Relaxed structures from a DFT study of these cases:
- F on N's site with added H near the interface of Si3N4 on the polar faces of GaN
- F on N's site near the interface of Si3N4 on the polar faces of GaN

They can include metastable forms and reference structures, such as a clean host or a free molecule. Learned potentials proposed many of the starting structures, and made any amorphous part.

A periodic cell (FGa75H22N145Si50, charge +1), relaxed in HSE06:
293
Lattice="11.4786 0 0 -0.4415 11.4701 0 -0.2932 -0.2245 23.9293" pbc="T T T"
H 7.271 10.274 0.029
N 10.166 1.221 0.446
N 0.032 6.625 0.542
N 9.187 4.398 0.685
N 6.998 1.952 0.814
N 3.84 2.706 0.839
N 0.765 3.559 0.835
N 6.133 4.973 0.765
N 2.17 8.85 0.848
N 10.543 9.627 0.8
N 4.306 11.08 0.78
N 1.689 0.421 0.864
N 3.056 5.771 0.887
N 8.31 7.349 0.935
N 5.27 8.072 0.905
N 7.426 10.39 1.017
Ga 8.743 2.487 1.249
Ga 9.238 10.96 1.33
Ga 6.537 0.256 1.449
Ga 0.408 1.673 1.36
Ga 5.694 3.16 1.404
Ga 10.956 4.869 1.415
Ga 4.754 6.257 1.418
Ga 1.782 7.023 1.374
Ga 10.138 7.832 1.36
Ga 0.844 10.173 1.406
Ga 3.379 0.892 1.456
Ga 2.585 4.077 1.467
Ga 7.848 5.553 1.459
Ga 3.922 9.329 1.502
Ga 7.004 8.604 1.572
N 0.361 1.731 3.34
N 8.806 2.484 3.265
N 10.977 4.825 3.337
N 10.11 7.833 3.322
N 9.226 10.918 3.313
N 6.542 0.174 3.406
N 3.481 0.932 3.408
N 5.657 3.243 3.364
N 2.575 3.991 3.409
N 7.88 5.534 3.381
N 4.817 6.31 3.389
N 1.692 7.08 3.364
N 3.916 9.35 3.423
N 0.816 10.108 3.381
N 7.01 8.597 3.475
Ga 7.019 1.978 3.944
Ga 1.687 0.439 3.986
Ga 10.1 1.219 3.991
Ga 3.904 2.72 4.021
Ga 0.809 3.498 3.995
Ga 9.223 4.247 3.963
Ga 6.1 5.013 4.003
Ga 3.027 5.797 3.979
Ga -0.051 6.593 4.027
Ga 8.357 7.32 4.021
Ga 2.129 8.85 4.03
Ga 10.534 9.627 3.996
Ga 7.463 10.408 4.021
Ga 5.239 8.072 4.069
Ga 4.351 11.144 4.057
N 7.016 1.963 5.92
N 9.237 4.242 5.911
N 6.104 5.009 5.941
N 1.693 0.439 5.965
N 10.106 1.195 5.959
N 3.902 2.725 5.972
N 0.82 3.496 5.955
N 3.024 5.796 5.951
N -0.066 6.577 5.983
N 8.348 7.316 5.965
N 5.245 8.084 6.011
N 2.141 8.861 5.984
N 10.532 9.615 5.967
N 7.464 10.383 5.983
N 4.351 11.143 6.004
Ga 7.886 5.507 6.508
Ga 6.569 0.187 6.593
Ga 3.452 0.949 6.613
Ga 0.389 1.718 6.617
Ga 8.772 2.465 6.562
Ga 5.677 3.218 6.566
Ga 2.587 4.012 6.591
Ga 10.992 4.775 6.578
Ga 4.79 6.285 6.588
Ga 1.718 7.073 6.597
Ga 10.086 7.851 6.643
Ga 7.027 8.59 6.612
Ga 3.907 9.357 6.617
Ga 0.816 10.135 6.622
Ga 9.226 10.89 6.621
N 7.871 5.449 8.414
N 8.773 2.451 8.518
N 5.662 3.196 8.519
N 11.014 4.786 8.539
N 4.799 6.281 8.545
N 6.561 0.169 8.559
N 3.455 0.952 8.574
N 0.403 1.722 8.599
N 2.593 4.017 8.559
N 1.724 7.082 8.55
N 10.063 7.867 8.625
N 7.039 8.575 8.584
N 3.91 9.344 8.567
N 0.825 10.136 8.603
N 9.229 10.888 8.595
Ga 9.233 4.246 9.068
Ga 6.116 4.972 9.104
Ga -0.051 6.598 9.135
Ga 5.256 8.068 9.138
Ga 10.105 1.211 9.19
Ga 7.002 1.961 9.162
Ga 3.902 2.737 9.202
Ga 0.852 3.51 9.228
Ga 3.029 5.796 9.196
Ga 8.292 7.193 9.217
Ga 2.147 8.855 9.22
Ga 7.457 10.38 9.195
Ga 4.332 11.135 9.168
Ga 1.721 0.44 9.276
Ga 10.557 9.665 9.293
N 9.247 4.308 11.007
N 10.087 1.267 11.133
N 6.999 1.996 11.136
N 6.144 4.955 11.072
N -0.018 6.664 11.073
N 5.269 8.063 11.096
N 4.289 11.109 11.116
N 3.911 2.777 11.167
N 0.855 3.562 11.233
N 3.058 5.821 11.158
N 2.163 8.849 11.191
N 7.413 10.508 11.174
N 1.768 0.492 11.266
Ga 7.93 5.725 11.29
F 8.655 8.329 11.283
N 10.685 9.872 11.358
Ga 10.975 4.883 11.618
Ga 6.465 0.237 11.719
Ga 8.78 2.572 11.67
Ga 4.865 6.241 11.699
Ga 3.931 9.303 11.742
Ga 0.373 1.747 11.839
Ga 5.678 3.232 11.759
Ga 1.742 7.055 11.827
Ga 6.865 8.806 11.801
Ga 3.527 1.004 11.851
Ga 2.629 4.069 11.919
Ga 10.443 8.068 11.86
Ga 9.154 11.044 11.874
Ga 1.028 10.202 12.025
H 0.219 1.551 13.382
N 6.101 -0.008 13.549
H 3.834 1.152 13.457
N 8.909 2.969 13.531
N 8.107 5.843 13.537
N 10.774 5.224 13.56
N 5.156 6.052 13.615
N 6.98 8.282 13.602
H 7.109 5.652 13.701
N 1.404 7.146 13.749
N 10.039 7.823 13.662
N 4.062 8.654 13.749
N 2.958 4.32 13.803
N 9.02 0.019 13.947
N 5.571 3.123 13.866
H -0.058 4.534 13.991
Si 9.174 4.57 14.031
N 1.596 9.839 13.976
H 6.546 3.326 14.1
H 4.279 9.586 14.134
Si 8.44 7.524 14.153
Si 5.484 7.605 14.222
Si -0.191 6.821 14.307
Si 4.561 4.624 14.373
H 0.451 2.677 14.451
Si 2.385 8.354 14.504
H 9.321 11.008 14.503
Si 5.553 1.319 14.563
Si 6.951 11.206 14.633
Si 8.818 1.734 14.709
N 0.542 3.439 15.127
N 7.235 1.393 15.27
Si 2.173 3.93 15.27
Si 0.899 10.616 15.264
N 1.508 0.825 15.507
N 9.196 4.365 15.701
N 10.672 10.655 15.677
N 3.359 2.75 15.837
N 4.638 0.46 15.902
N 10.094 1.862 15.888
N 5.696 7.652 15.92
N 8.474 7.883 15.854
N 6.58 10.182 15.924
N -0.39 6.779 16.03
N 4.706 4.83 16.096
Si 10.603 3.483 16.154
N 2.805 8.047 16.181
Si -0.114 0.817 16.282
Si 3.009 1.189 16.282
H 9.049 5.149 16.323
N 1.947 5.261 16.41
Si 7.033 8.606 16.454
Si 9.81 7.592 16.916
Si 4.375 7.932 16.921
N 1.288 10.04 16.898
Si 5.263 10.875 16.927
Si 4.524 3.335 16.988
H 6.401 2.043 17.063
Si 3.444 5.393 17.215
Si 0.492 5.744 17.175
Si -0.366 10.211 17.303
N 4.243 9.581 17.529
N 11.048 4.217 17.602
Si 2.506 9.173 17.61
N 5.673 2.344 17.715
H 6.808 6.056 17.843
N 2.58 1.365 17.923
N 10.306 8.922 17.939
N -0.157 0.327 17.997
N 9.394 6.436 18.09
N 4.065 6.697 18.107
N 6.837 0.122 18.174
N 3.492 4 18.203
N 7.086 8.773 18.158
H 2.05 0.618 18.343
N 0.598 6.748 18.593
H 8.704 2.148 18.746
Si 7.924 5.994 18.803
Si 2.675 2.727 18.948
Si 7.364 10.368 18.885
N 9.645 2.211 19.12
Si 10.053 3.889 19.053
Si 5.888 1.278 19.158
N 8.351 4.429 19.338
N 2.105 8.846 19.334
Si 10.361 0.689 19.427
Si 10.563 6.512 19.384
N 8.976 10.676 19.496
Si 10.105 9.301 19.645
Si 6.502 8.127 19.727
Si 4.277 6.276 19.834
Si 1.601 7.265 19.945
N 4.976 -0.075 19.953
N 1.305 3.03 19.971
N 3.832 2.28 20.11
N 10.931 4.973 20.071
N 5.424 4.9 20.178
N 2.562 5.861 20.269
N 7.496 6.859 20.251
N 9.89 7.775 20.318
N 4.894 7.925 20.27
N 6.639 9.755 20.319
N 6.402 2.48 20.361
Si 7.109 4.047 20.442
N 2.139 0.319 20.499
Si 1.125 4.655 20.618
N -0.028 9.891 20.587
Si 1.717 10.063 20.579
Si 3.773 0.723 20.804
Si 4.898 3.359 20.761
Si 4.78 9.739 20.805
N 10.991 0.932 21.137
Si 1.131 1.598 21.056
H -0.384 10.705 21.103
N 0.691 7.358 21.548
Si 8.69 7.37 21.476
H 0.146 8.218 21.501
N 3.138 9.886 21.667
Si 7.26 10.092 21.92
N 8.369 0.276 22.153
N 7.364 4.3 22.176
N 0.77 4.825 22.322
N 8.196 8.74 22.323
N 4.517 3.625 22.415
N 9.545 6.022 22.361
N 5.528 10.144 22.4
H 7.568 0.82 22.491
N 4.072 0.931 22.476
Si 9.808 1.25 22.512
N 1.676 2.297 22.538
N 10.122 3.025 22.526
H 5.485 6.109 22.566
Si -0.169 6.23 22.65
Si 8.97 4.389 22.841
Si 5.785 4.713 22.945
Si 3.426 2.397 23.049
Si 0.379 3.346 23.044
Si 4.052 10.822 22.961
H 10.185 9.39 23.71
H 5.019 7.905 23.817
H 1.93 8.629 23.758
H 7.966 7.283 23.856

A periodic cell (FGa75H22N145Si50, net moment 1 μB), relaxed in HSE06:
293
Lattice="11.4786 0 0 -0.4415 11.4701 0 -0.2932 -0.2245 23.9293" pbc="T T T"
H 7.242 10.315 0.02
N 10.178 1.237 0.442
N 0.051 6.633 0.528
N 9.2 4.408 0.676
N 1.707 0.442 0.847
N 7.013 1.973 0.814
N 3.861 2.721 0.829
N 0.782 3.572 0.826
N 6.152 4.986 0.75
N 2.189 8.866 0.824
N 10.556 9.645 0.778
N 4.324 11.096 0.775
N 3.082 5.784 0.873
N 8.324 7.364 0.921
N 5.286 8.084 0.895
N 7.432 10.41 1.005
Ga 8.756 2.509 1.255
Ga 10.153 7.848 1.338
Ga 9.246 10.979 1.311
Ga 3.395 0.911 1.448
Ga 0.422 1.687 1.353
Ga 5.712 3.184 1.409
Ga 10.968 4.879 1.405
Ga 4.778 6.268 1.416
Ga 1.804 7.037 1.352
Ga 0.861 10.191 1.378
Ga 6.549 0.28 1.452
Ga 2.604 4.092 1.456
Ga 7.864 5.569 1.451
Ga 3.939 9.344 1.49
Ga 7.019 8.622 1.559
N 0.371 1.754 3.326
N 8.814 2.524 3.272
N 10.981 4.842 3.325
N 1.715 7.102 3.335
N 10.125 7.86 3.299
N 0.836 10.137 3.348
N 9.234 10.953 3.288
N 6.554 0.209 3.402
N 3.496 0.964 3.397
N 5.675 3.282 3.369
N 2.59 4.014 3.398
N 7.894 5.564 3.372
N 4.842 6.329 3.388
N 3.934 9.375 3.408
N 7.024 8.625 3.461
Ga 1.7 0.467 3.971
Ga 10.107 1.252 3.983
Ga 7.028 2.012 3.956
Ga 3.923 2.751 4.023
Ga 0.82 3.522 3.982
Ga 9.224 4.289 3.988
Ga 6.13 5.047 4.036
Ga 3.048 5.821 3.971
Ga -0.03 6.613 3.992
Ga 8.371 7.346 4.013
Ga 2.142 8.875 4.005
Ga 10.549 9.664 3.957
Ga 7.474 10.437 4.01
Ga 4.363 11.171 4.048
Ga 5.255 8.097 4.064
N 1.703 0.481 5.942
N 10.104 1.245 5.945
N 7.018 2.006 5.927
N 0.826 3.526 5.934
N 9.222 4.305 5.947
N 3.046 5.824 5.938
N -0.041 6.596 5.93
N 8.369 7.363 5.949
N 2.151 8.895 5.949
N 10.547 9.675 5.908
N 3.927 2.766 5.972
N 6.15 5.06 5.984
N 5.258 8.115 6.001
N 7.471 10.424 5.963
N 4.361 11.179 5.988
Ga 6.577 0.225 6.591
Ga 3.462 0.985 6.602
Ga 0.392 1.751 6.607
Ga 8.772 2.511 6.574
Ga 5.695 3.27 6.606
Ga 2.592 4.041 6.578
Ga 11.002 4.809 6.567
Ga 7.91 5.603 6.62
Ga 4.805 6.319 6.608
Ga 1.729 7.107 6.567
Ga 10.133 7.9 6.566
Ga 7.044 8.63 6.603
Ga 3.913 9.391 6.596
Ga 0.826 10.171 6.594
Ga 9.235 10.93 6.598
N 8.757 2.515 8.528
N 2.582 4.037 8.536
N 11.015 4.81 8.516
N 1.733 7.117 8.506
N 10.185 7.945 8.483
N 3.905 9.386 8.532
N 6.561 0.211 8.552
N 3.455 0.989 8.553
N 0.39 1.752 8.58
N 5.684 3.274 8.56
N 7.926 5.651 8.583
N 4.801 6.319 8.559
N 7.048 8.628 8.559
N 0.839 10.178 8.558
N 9.229 10.933 8.557
Ga 9.228 4.318 9.072
Ga -0.035 6.624 9.107
Ga 5.257 8.124 9.114
Ga 10.089 1.25 9.182
Ga 6.993 1.992 9.19
Ga 3.896 2.769 9.196
Ga 0.841 3.533 9.225
Ga 6.167 5.069 9.21
Ga 3.004 5.819 9.154
Ga 2.143 8.887 9.194
Ga 7.462 10.415 9.177
Ga 4.328 11.17 9.156
Ga 1.711 0.465 9.254
Ga 8.471 7.454 9.308
Ga 10.574 9.708 9.26
N 9.262 4.281 11.005
N -0.101 6.656 11.028
N 10.033 1.265 11.124
N 5.884 4.921 11.098
N 2.89 5.83 11.106
N 5.203 8.128 11.057
N 7.432 10.399 11.144
N 4.266 11.127 11.092
N 1.675 0.43 11.223
N 6.957 1.946 11.176
N 3.791 2.714 11.151
N 0.809 3.542 11.226
H 8.598 5.014 11.234
N 2.125 8.865 11.159
N 10.576 9.789 11.294
F 7.487 6.773 11.464
Ga 4.639 6.351 11.555
Ga 9.953 7.933 11.558
Ga 6.457 0.135 11.742
Ga 8.732 2.55 11.718
Ga 5.545 3.147 11.725
Ga 10.98 4.898 11.651
Ga 6.955 8.628 11.716
Ga 3.892 9.343 11.734
Ga 3.424 0.94 11.841
Ga 0.332 1.721 11.824
Ga 1.605 7.105 11.791
Ga 9.142 11.001 11.84
Ga 2.579 4.067 11.904
Ga 0.898 10.123 11.992
Ga 6.722 5.373 12.792
H 3.698 0.998 13.425
H 0.21 1.515 13.368
N 5.059 6.263 13.507
N 9.981 7.819 13.528
N 8.938 2.954 13.561
N 5.792 3.766 13.579
N 10.791 5.202 13.584
N 7.019 8.358 13.613
N 5.67 11.175 13.559
N 1.389 7.143 13.721
N 4.026 8.744 13.747
N 2.957 4.365 13.783
N 9.055 -0.036 13.919
N 8.119 5.811 13.873
H -0.011 4.547 14.007
N 1.547 9.813 13.957
Si 9.186 4.557 14.133
H 4.191 9.695 14.105
H 6.361 3.187 14.183
Si -0.237 6.857 14.22
Si 8.439 7.484 14.176
Si 5.489 7.776 14.194
Si 4.546 4.776 14.306
H 0.479 2.629 14.446
Si 2.364 8.346 14.48
H 9.369 10.954 14.454
Si 5.486 0.985 14.604
Si 7.006 11.064 14.61
Si 8.812 1.68 14.697
N 0.584 3.378 15.133
N 7.221 1.279 15.194
Si 2.209 3.894 15.249
Si 0.9 10.581 15.265
N 1.51 0.786 15.52
N 10.683 10.604 15.702
N 3.396 2.682 15.788
N 9.253 4.274 15.785
N 10.104 1.803 15.887
N 5.709 7.651 15.895
N 8.516 7.926 15.87
N 4.593 0.264 15.98
N 4.687 4.834 16.039
N -0.386 6.791 15.986
N 6.617 10.15 15.983
Si 10.659 3.413 16.174
N 2.823 8.034 16.163
Si -0.11 0.767 16.283
Si 3.014 1.135 16.293
H 9.109 5.074 16.385
N 1.961 5.233 16.39
Si 7.063 8.573 16.474
Si 4.554 3.307 16.908
Si 9.837 7.59 16.905
Si 4.389 7.887 16.908
N 1.321 10.018 16.906
H 6.396 1.961 17.002
Si 5.276 10.78 16.985
Si 0.502 5.737 17.131
Si 3.451 5.362 17.196
Si -0.329 10.181 17.322
N -0.369 4.187 17.609
Si 2.533 9.135 17.612
N 4.279 9.489 17.604
N 5.689 2.299 17.658
H 6.833 6.044 17.84
N 2.579 1.347 17.925
N -0.13 0.299 18.011
N 10.343 8.898 17.964
N 9.423 6.422 18.079
N 4.08 6.657 18.095
N 6.856 0.089 18.191
N 3.536 3.958 18.155
N 7.109 8.736 18.181
H 2.003 0.625 18.328
N 0.622 6.73 18.568
H 8.747 2.136 18.701
Si 7.954 5.983 18.793
Si 2.7 2.714 18.927
Si 7.388 10.338 18.895
Si 10.088 3.877 19.039
Si 5.905 1.266 19.134
N 9.671 2.196 19.115
N 8.38 4.416 19.327
N 2.113 8.827 19.341
Si 10.38 0.672 19.426
Si 10.59 6.5 19.366
N 8.995 10.657 19.511
Si 6.518 8.099 19.738
Si 10.13 9.284 19.657
Si 4.294 6.257 19.82
N 4.991 -0.086 19.947
Si 1.617 7.244 19.928
N 1.335 3.02 19.963
N 3.852 2.271 20.097
N 10.953 4.965 20.066
N 5.445 4.888 20.163
N 6.42 2.472 20.331
N 2.58 5.837 20.254
N 7.519 6.833 20.254
N 9.915 7.755 20.317
N 4.909 7.898 20.278
N 6.653 9.731 20.328
Si 7.133 4.037 20.423
N 2.156 0.306 20.503
Si 1.147 4.643 20.605
N -0.01 9.877 20.612
Si 1.735 10.049 20.583
Si 4.921 3.348 20.743
Si 3.79 0.716 20.793
Si 4.799 9.726 20.802
Si 1.153 1.592 21.049
N 11.011 0.928 21.138
H -0.363 10.695 21.121
N 0.716 7.342 21.537
Si 8.713 7.352 21.47
H 0.18 8.208 21.493
N 3.159 9.877 21.67
Si 7.282 10.076 21.921
N 8.391 0.264 22.155
N 7.383 4.286 22.162
N 0.793 4.819 22.312
N 8.22 8.723 22.319
N 4.54 3.62 22.399
N 9.565 6.01 22.356
N 5.548 10.137 22.402
H 7.59 0.803 22.5
N 4.093 0.931 22.466
Si 9.826 1.25 22.507
N 1.697 2.295 22.532
N 10.14 3.024 22.519
H 5.512 6.106 22.545
Si -0.149 6.222 22.636
Si 8.987 4.384 22.831
Si 5.807 4.711 22.929
Si 3.448 2.4 23.038
Si 0.399 3.344 23.035
Si 4.073 10.824 22.955
H 1.959 8.646 23.735
H 10.192 9.404 23.689
H 7.976 7.303 23.842
H 5.033 7.912 23.807

A periodic cell (FGa75H22N145Si50, charge -1), relaxed in HSE06:
293
Lattice="11.4786 0 0 -0.4415 11.4701 0 -0.2932 -0.2245 23.9293" pbc="T T T"
H 7.24 10.311 0.017
N 10.179 1.238 0.441
N 0.052 6.632 0.527
N 9.2 4.408 0.675
N 6.154 4.986 0.749
N 1.707 0.442 0.844
N 7.013 1.972 0.812
N 3.861 2.722 0.825
N 0.784 3.572 0.823
N 2.191 8.865 0.822
N 10.557 9.644 0.775
N 4.325 11.095 0.772
N 3.084 5.784 0.87
N 8.324 7.363 0.919
N 5.288 8.083 0.894
N 7.432 10.409 1.002
Ga 8.757 2.509 1.255
Ga 10.154 7.846 1.337
Ga 9.246 10.979 1.308
Ga 3.397 0.911 1.444
Ga 0.423 1.688 1.351
Ga 5.712 3.184 1.407
Ga 10.968 4.878 1.403
Ga 4.78 6.266 1.416
Ga 1.806 7.036 1.351
Ga 0.862 10.191 1.376
Ga 6.549 0.279 1.451
Ga 2.605 4.092 1.454
Ga 7.865 5.568 1.451
Ga 3.941 9.344 1.489
Ga 7.02 8.621 1.56
N 0.371 1.754 3.323
N 8.812 2.525 3.27
N 10.981 4.841 3.323
N 1.717 7.1 3.333
N 10.125 7.858 3.295
N 0.837 10.136 3.344
N 9.232 10.953 3.284
N 6.554 0.208 3.4
N 3.497 0.964 3.392
N 5.676 3.281 3.367
N 2.591 4.014 3.395
N 7.894 5.563 3.371
N 4.843 6.328 3.388
N 3.937 9.374 3.406
N 7.024 8.624 3.46
Ga 1.702 0.466 3.971
Ga 10.106 1.251 3.981
Ga 7.027 2.011 3.961
Ga 3.924 2.75 4.025
Ga 0.822 3.523 3.982
Ga 9.224 4.288 3.991
Ga 6.13 5.045 4.041
Ga 3.049 5.819 3.977
Ga -0.028 6.612 3.992
Ga 8.371 7.345 4.016
Ga 2.144 8.874 4.005
Ga 10.549 9.663 3.954
Ga 7.473 10.436 4.014
Ga 5.256 8.095 4.07
Ga 4.363 11.171 4.05
N 1.704 0.48 5.937
N 10.101 1.244 5.938
N 7.015 2.005 5.928
N 0.829 3.528 5.93
N 9.222 4.303 5.946
N 3.049 5.821 5.941
N -0.038 6.594 5.926
N 8.368 7.36 5.949
N 2.154 8.893 5.944
N 10.545 9.674 5.899
N 3.927 2.765 5.97
N 6.149 5.057 5.986
N 5.258 8.114 6.005
N 7.468 10.422 5.964
N 4.36 11.179 5.986
Ga 6.574 0.225 6.603
Ga 3.463 0.986 6.609
Ga 0.389 1.752 6.602
Ga 8.769 2.509 6.58
Ga 5.693 3.268 6.62
Ga 2.595 4.037 6.589
Ga 11.003 4.809 6.57
Ga 7.908 5.601 6.631
Ga 4.807 6.318 6.621
Ga 1.732 7.106 6.571
Ga 10.134 7.898 6.567
Ga 7.045 8.627 6.617
Ga 3.914 9.393 6.604
Ga 0.825 10.167 6.59
Ga 9.234 10.928 6.598
N 8.753 2.514 8.528
N 2.588 4.031 8.544
N 11.017 4.81 8.513
N 1.739 7.116 8.505
N 10.19 7.943 8.475
N 3.906 9.392 8.536
N 0.836 10.169 8.541
N 9.228 10.931 8.549
N 6.558 0.212 8.558
N 3.453 0.992 8.551
N 0.382 1.757 8.562
N 5.68 3.271 8.567
N 7.922 5.644 8.587
N 4.804 6.319 8.567
N 7.051 8.62 8.568
Ga 9.229 4.316 9.075
Ga -0.031 6.625 9.108
Ga 5.256 8.127 9.129
Ga 1.699 0.461 9.232
Ga 10.085 1.246 9.184
Ga 6.988 1.994 9.213
Ga 3.899 2.762 9.233
Ga 0.842 3.53 9.228
Ga 6.163 5.059 9.24
Ga 3.007 5.817 9.164
Ga 2.144 8.889 9.2
Ga 7.462 10.413 9.184
Ga 4.322 11.176 9.181
Ga 8.482 7.445 9.33
Ga 10.571 9.706 9.263
N 9.268 4.285 11.003
N -0.085 6.653 11.026
N 10.027 1.261 11.117
N 5.872 4.904 11.12
N 2.89 5.826 11.109
N 5.172 8.143 11.065
N 7.433 10.396 11.134
N 4.254 11.146 11.11
N 1.636 0.42 11.161
N 6.959 1.95 11.189
N 3.786 2.7 11.186
N 0.81 3.538 11.224
H 8.601 5.014 11.237
N 2.118 8.87 11.161
N 10.564 9.782 11.286
F 7.434 6.829 11.408
Ga 9.957 7.922 11.549
Ga 10.989 4.898 11.65
Ga 4.638 6.353 11.564
Ga 8.735 2.55 11.721
Ga 6.906 8.665 11.745
Ga 6.454 0.141 11.773
Ga 0.33 1.709 11.81
Ga 5.533 3.11 11.83
Ga 1.613 7.107 11.796
Ga 3.878 9.367 11.756
Ga 3.374 0.929 11.881
Ga 2.583 4.063 11.917
Ga 9.136 11 11.862
Ga 0.884 10.132 11.982
Ga 6.727 5.403 12.792
H 3.2 0.78 13.417
H 0.234 1.504 13.356
N 5.045 6.296 13.509
N 9.998 7.837 13.527
N 8.987 2.954 13.553
N 5.842 3.86 13.613
N 10.81 5.213 13.579
N 7.025 8.34 13.617
N 5.722 11.072 13.554
N 1.403 7.136 13.725
N 2.966 4.38 13.792
N 8.16 5.826 13.828
N 4.019 8.766 13.761
N 9.09 -0.05 13.897
H 0.009 4.559 14.003
N 1.515 9.796 13.964
Si 9.205 4.56 14.116
H 4.187 9.718 14.119
H 6.317 3.192 14.203
Si -0.226 6.866 14.217
Si 8.454 7.491 14.167
Si 5.487 7.797 14.2
Si 4.553 4.807 14.314
Si 5.46 1.039 14.428
H 0.489 2.633 14.444
H 9.398 10.944 14.438
Si 2.361 8.352 14.485
Si 7.02 11.082 14.623
Si 8.838 1.671 14.684
N 0.589 3.389 15.125
N 7.27 1.267 15.176
Si 2.216 3.897 15.252
Si 0.9 10.584 15.271
N 1.516 0.786 15.536
N 10.684 10.611 15.715
N 3.376 2.696 15.806
N 9.263 4.29 15.771
N 4.596 0.259 15.939
N 10.121 1.81 15.891
N 5.71 7.654 15.9
N 8.519 7.922 15.867
N 4.684 4.848 16.049
N -0.38 6.799 15.987
N 6.631 10.15 15.992
Si 10.664 3.42 16.163
N 2.824 8.037 16.169
Si -0.097 0.775 16.291
Si 3.047 1.127 16.276
H 9.121 5.091 16.367
N 1.961 5.236 16.401
Si 7.066 8.578 16.472
Si 4.554 3.309 16.899
Si 9.839 7.596 16.902
Si 4.391 7.894 16.912
N 1.321 10.016 16.915
Si 5.264 10.797 16.938
H 6.367 1.936 16.958
Si 0.503 5.743 17.13
Si 3.452 5.363 17.204
Si -0.326 10.186 17.328
N 5.693 2.296 17.641
N -0.373 4.193 17.605
Si 2.541 9.143 17.611
N 4.285 9.495 17.608
H 6.83 6.047 17.842
N 2.611 1.335 17.923
N -0.125 0.301 18.024
N 10.344 8.901 17.968
N 9.423 6.428 18.079
N 4.079 6.662 18.101
N 6.859 0.089 18.181
N 3.547 3.961 18.166
N 7.12 8.727 18.184
H 2.049 0.604 18.328
H 8.768 2.131 18.648
N 0.621 6.732 18.573
Si 7.954 5.989 18.79
Si 2.701 2.71 18.916
Si 7.385 10.338 18.882
Si 10.086 3.878 19.033
Si 5.92 1.263 19.111
N 9.666 2.198 19.118
N 8.379 4.421 19.323
N 2.116 8.828 19.346
Si 10.378 0.673 19.425
Si 10.588 6.503 19.365
N 8.992 10.658 19.514
Si 6.519 8.101 19.736
Si 10.129 9.287 19.657
Si 4.293 6.262 19.819
N 4.994 -0.074 19.948
N 1.322 3.019 19.949
Si 1.618 7.246 19.927
N 3.82 2.288 20.125
N 10.948 4.967 20.066
N 5.445 4.896 20.169
N 6.408 2.478 20.317
N 2.578 5.838 20.257
N 7.519 6.835 20.256
N 9.916 7.756 20.321
N 4.912 7.901 20.283
N 6.652 9.736 20.323
Si 7.129 4.038 20.416
N 2.157 0.304 20.507
Si 1.144 4.642 20.596
N -0.01 9.877 20.618
Si 1.736 10.049 20.584
Si 4.914 3.354 20.738
Si 3.791 0.725 20.791
Si 4.801 9.734 20.794
Si 1.154 1.595 21.04
N 11.01 0.931 21.138
H -0.362 10.698 21.122
N 0.717 7.345 21.541
Si 8.712 7.354 21.468
H 0.182 8.211 21.497
N 3.162 9.877 21.671
Si 7.282 10.079 21.913
N 8.392 0.266 22.157
N 7.385 4.281 22.158
N 0.792 4.819 22.307
N 8.218 8.726 22.318
N 4.546 3.622 22.401
N 9.564 6.012 22.358
N 5.551 10.141 22.4
H 7.593 0.803 22.507
N 4.094 0.931 22.468
Si 9.828 1.252 22.502
N 1.697 2.298 22.526
N 10.141 3.025 22.52
H 5.52 6.109 22.548
Si -0.149 6.223 22.631
Si 8.988 4.384 22.828
Si 5.811 4.711 22.925
Si 3.45 2.402 23.032
Si 0.4 3.345 23.031
Si 4.075 10.824 22.951
H 1.961 8.644 23.732
H 10.192 9.403 23.686
H 7.975 7.302 23.84
H 5.035 7.911 23.806
